DFT results

| Crystal | Case | Method | Remark | Mean Cl-Ta ICOHP for added Cl bonded to 1 Ta [eV] | Average covalent bond order ICOBI between Cl and Ta for newly added Cl bonded to 1 Ta |
|---|---|---|---|---|---|
| initially bare cubic TaN(100), after replacing 2.6 N per nm² by 3 Cl each | 0.77 nm² cell | r²SCAN+rVV10 | from a provisional projection; r2SCAN+rVV10's magnetism here may be an artefact; the starting surface has a lower form | -5.53 | 0.89 |